Computed values

* SrCaCu4O4 [I-4m2]: HSE06 mixing energy relative to SrCu2O2 and CaCu2O2 in the I41/amd structure 6.730 meV per atom